Simulation summary

Task: estimate the r²SCAN+rVV10 result for Ge(100)-(2×1), with one OH and one H on each dimer, and every OH on the same side of the row, after replacing 2.3 OH per nm² by F (1.28 nm² cell) (remark: this method missed its lab check on level shifts).
Answer: shift of the vacuum level from the unmodified surface (against the potential deep in the slab) 0.78 eV

Q: What does HSE06//r²SCAN+rVV10 give for hydroxylated monoclinic ZrO2(001), with 7.5 bridging OH per nm², after adsorbing 1.9 HCl per nm² (1.07 nm² cell)?
A: The shift of the vacuum level from the unmodified surface (against the potential deep in the slab) is 0.54 eV.

Task: estimate the HSE06//r²SCAN+rVV10 result for N-adsorbed InP(110) (θ = 2.7 N/nm², initially adsorbate-free surface) (in-plane supercell area: 1.47 nm2) (remark: a rebuilt layer, which a real surface needn't reach; r2SCAN+rVV10 missed its lab check on level shifts).
Answer: shift of the vacuum level from the unmodified surface (against the potential deep in the slab) -0.30 eV

Q: What does HSE06//r²SCAN+rVV10 give for initially bare tetragonal SrTiO3(001), SrO-ended, after replacing 9.9 O per nm² by S (in-plane supercell area: 1.21 nm2) (remark: the slab may be too thin; this coverage is unstable against its neighbours, or a lower structure was missed)?
A: The shift of the vacuum level from the unmodified surface (against the potential deep in the slab) is 3.36 eV.